PBEsol on rescaled r2SCAN geometries predicts that a free-standing 0.75 nm diameter [111] nanowire of elemental tantalum (Ta) (space group Im-3m, No. 229) (7 atoms per unit cell) (remark: this method missed its lab check on elements' work functions) has a work function of 3.86 eV.
RPBE//rev-vdW-DF2 predicts that the (110) surface plane of trimolybdenum silicide (Mo3Si) (space group Pm-3n, No. 223) (outer planes as cut: Mo2/Mo2/Mo2/Si2 at depths of 0.0/0.9/1.7/2.6 Å) (remark: not checked against measurements) has a surface energy (at mid-range chemical potentials) of 3.10 J/m2.
rev-vdW-DF2 predicts that the band of the symmetric N-H stretch of hydrogen-bonded NH2 bonded to Si (one mode per cell) at the reacting site before the step N-MoF5* + NH3 → N-MoF4(NH2)* + HF (earlier: MoF6 binds at N-H and loses F as HF; one surface proton had also moved) on (0001) face of beta-Si3N4 carrying 6.0 NH2 sites and 6.0 NH sites per nm² (cell area 1.5 nm²) (remark: not checked against measurements) has an infrared intensity (per cell, field normal to the surface) of 2.5 km/mol.
RPA on r2SCAN's orbitals gives an added sodium atom in borosilicate glass with B:Si = 4:15 (charge q = +1, average of all cells) (remark: not checked against measurements; the glass is a bond-switching model; from 1 of 2 cells) a change from r2SCAN in the barrier to migrate 10 Å from its lowest site of -0.02 eV.